DFT results

compound; case; functional; remark; oxygen-17 quadrupolar coupling C_Q [MHz]
a-InGaZnO4 cooled at a rate of 270 × 10¹² K/s; "O atom (bonded to 1 In and 3 Zn; to 2 In and 2 Zn without the defect; 3.21 Å from the defect) at an O vacancy holding two H (charge 0; as two H on metals; the missing O was bonded to 1 In, 1 Ga and 2 Zn; nearest metals Ga at 1.9 Å, Zn at 2.1 Å, Zn at 3.1 Å, In at 3.3 Å and In at 3.4 Å)"; HSE06 on r2SCAN geometries; "such values missed their lab check; a learned potential made the glass; includes a lasting rearrangement of the glass"; 1.88